Computed values

PbZn₄Se₅ (I4̄m2, #119)
functional: PBEsol
E_form: -0.55 eV atom⁻¹

Ta6CuAu (P4/mmm)
functional: PET-OMAD-S (machine-learned potential)
E_form: 0.01 eV atom⁻¹

WSnO4 (Pnna)
functional: rMS-RPBEl
remark: doubtful: it includes the strain energy of another functional's geometry
E_form: -1.63 eV atom⁻¹
measured: WSnO4 (phase not stated): formation enthalpy -1163 kJ/mol, or -2.009 eV/atom (298 K)

Ta4Nb5 (I4/mmm)
functional: r2SCAN
E_form: 0.00 eV atom⁻¹

Hf₂TiS₆ (P3̄1m, #162)
functional: optPBE-vdW
E_form: -1.66 eV atom⁻¹

BaYBS₄ (C2/m, #12)
functional: PBEsol
E_form: -1.57 eV atom⁻¹

LaYAl2 (Fm-3m)
functional: RPA@r2SCAN
remark: doubtful: it includes the strain energy of another functional's geometry
E_form: -0.43 eV atom⁻¹

CsRb₂ReO₄ (I4̄, #82)
functional: r2SCAN
E_form: -1.78 eV atom⁻¹

Nb₂CSe₂ (R3̄m, #166), started as C2/m
functional: MACE-MPA-0 (machine-learned potential)
remark: doubtful: it includes the strain energy of another functional's geometry
E_form: -0.77 eV atom⁻¹

Zr₂Zn₃Ga (Fmmm, #69)
functional: PBEsol
E_form: -0.44 eV atom⁻¹

BeCd₆S₇ (R3m, #160)
functional: PET-OMat-S (machine-learned potential)
E_form: -0.64 eV atom⁻¹

AsSb₂Se₄ (R3̄m, #166)
functional: HSE06
remark: doubtful: it includes the strain energy of another functional's geometry
E_form: -0.06 eV atom⁻¹

Rb2TlAuH6 (Fm-3m)
functional: PET-MAD-S 1.6 (machine-learned potential)
E_form: -0.03 eV atom⁻¹

CoAg₃Sn₄ (P3̄m1, #164)
functional: BLYP
remark: doubtful: it includes the strain energy of another functional's geometry
E_form: 0.16 eV atom⁻¹

KNaNb₂O₆ (Amm2, #38)
functional: MS0
E_form: -2.71 eV atom⁻¹

Ge₄SSe₂Te (P2/m, #10)
functional: SevenNet-l3i5 (machine-learned potential)
E_form: -0.15 eV atom⁻¹

Ti₆CrAl₅ (P2/m, #10)
functional: MACE-MPA-0 (machine-learned potential)
E_form: -0.32 eV atom⁻¹

HfFeHg4 (F-43m)
functional: SevenNet-l3i5 (machine-learned potential)
E_form: 0.59 eV atom⁻¹

Fe₂Au₆Cu (C2/m, #12)
functional: MACE-MPA-0 (machine-learned potential)
E_form: 0.11 eV atom⁻¹

CoCu₁₅ (P6̄m2, #187)
functional: r2SCAN
E_form: 0.06 eV atom⁻¹

La2CoN3 (Immm)
functional: HSE06
E_form: -0.91 eV atom⁻¹

Cs₂InBiI₆ (R3̄, #148)
functional: MS2
remark: doubtful: it includes the strain energy of another functional's geometry
E_form: -1.07 eV atom⁻¹

La2Cu2ZnCd (P-3m1)
functional: HSE06
remark: doubtful: it includes the strain energy of another functional's geometry
E_form: -0.25 eV atom⁻¹

ordered Hf₀.₇₅Zr₀.₂₅O₂ (P1̄, #2)
functional: SevenNet-0+D3(BJ) (machine-learned potential)
E_form: -3.51 eV atom⁻¹